DFT results

harmonic transition-state theory on RPBE//rev-vdW-DF2 run on reaction HiPr-amd* → iPr-amd* + H* on Al/Ni-terminated NiAl(110), HiPr-amd: N,N'-diisopropylacetamidine, iPr-amd: N,N'-diisopropylacetamidinate finished: log10(k_1/s⁻¹), forward step, T = 200 °C = 2.7, log10(k_1/s⁻¹), forward step, T = 300 °C = 4.4, log10(k_1/s⁻¹), forward step, T = 400 °C = 5.6, log10 of the reverse rate constant in s⁻¹ at 300 °C, per site at unit coverages = 6.2, base-10 logarithm of the reactive sticking coefficient at 300 °C = -14.6
hybrid DFT (HSE06) run on amorphous mixed oxide of indium, gallium and zinc in the atomic proportions 2:3:1, O vacancy (charge +1; the missing O was bonded to 1 In and 2 Ga; nearest metals Ga at 1.8 Å, In at 2.1 Å, Ga at 2.6 Å, Ga at 3.4 Å and Ga at 3.7 Å) (remark: not checked against measurements; a learned potential made the glass) finished: energy above the average of the two neighbouring charge states (positive values indicate a form that is never stable) = 0.86 eV
hybrid DFT (HSE06) run on Hf1 O4 Zr1 (Pc), C–H complex (C_O–H_i), ordered alloy, lowest-energy configuration for each charge state (remark: not checked against measurements) finished: lowest eigenvalue of the elastic dipole tensor in charge state -1, with the Fermi level at the VBM (positive for lattice expansion) = 5.7 eV, intermediate principal value of the elastic dipole tensor (positive = expansive) for charge state -1, Fermi level at the VBM = 10.0 eV, P_max(q = -1, E_F = E_VBM), largest eigenvalue of the elastic dipole tensor (positive = expansion) = 13.3 eV
DFT (r2SCAN) run on N4 Si3 (P63/m), β-Si3N4 structure, uniaxial tensile stress along [10-10] finished: true stress at 15% tensile strain = 51.0 GPa, true stress at 17.5% tensile strain = 57.3 GPa, true stress at 20% tensile strain = 61.7 GPa, true stress at 21.2% tensile strain = 62.7 GPa, true stress at 21.6% tensile strain = 62.8 GPa, true stress at 21.9% tensile strain = 62.7 GPa
rev-vdW-DF2//r2SCAN+rVV10 run on atomic F adsorbed on Si0.5Ge0.5(100)-(2×1), with one Cl on each dimer atom, adsorbate surface density 0.82 × 10¹⁸ m⁻² (remark: not checked against measurements; one random arrangement of the alloy; a bond of the surface opens) finished: energy of adsorption, negative when adsorption is favorable = -4.16 eV, adsorption energy relative to ½ F2 = -2.98 eV
HSE06 (partly with r2SCAN force constants) + T-matrix and Boltzmann transport run on beta-Ga2O3, As substituting for O, 1×10²⁰ cm⁻³ defects of charge +1 on threefold O sites shared by two Ga-centered tetrahedra, ignoring phonon scattering by free carriers, mean over all directions (remark: the same calculation in r2SCAN missed its lab check on dopants that give free carriers; the defect's scattering is probably a little low) finished: lattice thermal conductivity κ_L at 300 K for a boundary mean free path of 20 nm = 4.64 W/m-K, lattice thermal conductivity κ_L at 300 K for a boundary mean free path of 100 nm = 6.94 W/m-K, lattice thermal conductivity κ_L at 300 K for a boundary mean free path of 1000 nm = 10.2 W/m-K
HSE06 ΔSCF on r2SCAN geometries run on Ga1 In1 O4 Zn1 (P2/m), Ga-on-Zn antisite defect, Ga and Zn ordered in rows, charge +1, atom: Zn with 5 O at 1.95 to 2.42 Å, 3.3 Å from the defect (remark: such values missed their lab check, which had only other elements) finished: Zn 2p XPS chemical shift relative to the defect-free host = 0.46 eV
B2GP-PLYP-D3(BJ)//ωB97X-D3(BJ) run on gas-phase ion-pair formation e⁻ + MoMeF4 → MoMeF3⁺ + F⁻ + e⁻ (remark: not checked against measurements) finished: thermochemical threshold at 0 K = 9.49 eV